Ba1 Ga2 Mg1 Zn2 (P-3m1, no. 164), (11-20) surface, d_slab = 4.4 Å / rev-vdW-DF2 / density of states within about 0.2 eV of the Fermi energy: 0.480 states/eV per atom
B1 In1 N1 P1 (Cm, no. 8) / vdW-DF2 / density of states within about 0.2 eV of the Fermi energy: 0.240 states/eV per atom
Au4 Cu2 Sr3 (C2/m, no. 12), (110) surface, d_slab = 8.3 Å / r2SCAN+D3(BJ)-ATM+SOC / density of states within about 0.2 eV of the Fermi energy: 0.373 states/eV per atom
Mo8 W1 (I4/mmm, no. 139) / r2SCAN / density of states within about 0.2 eV of the Fermi energy: 0.544 states/eV per atom
Cr8 W1 (I4/mmm, no. 139) / r2SCAN / density of states within about 0.2 eV of the Fermi energy: 0.576 states/eV per atom
Ti2Co, (001) film, about 10 Å thick ({100} on the underlying cubic axes) / PBEsol / density of states within about 0.2 eV of the Fermi energy: 1.393 states/eV per atom / maximum atom-resolved spin moment: 0.000 μB
Ba3 O1 (Cmme, no. 67), (110) surface, d_slab = 9.0 Å / PBEsol / density of states within about 0.2 eV of the Fermi energy: 1.276 states/eV per atom
Co2 Ni1 Pd2 (R3m, no. 160), (11-20) surface, d_slab = 7.8 Å / HSE06 (remark: doubtful: the run may have ended in a false, metastable or unconverged electronic or spin state) / density of states within about 0.2 eV of the Fermi energy: 0.244 states/eV per atom / near-EF spin polarization: -4.20 % / maximum atom-resolved spin moment: 2.268 μB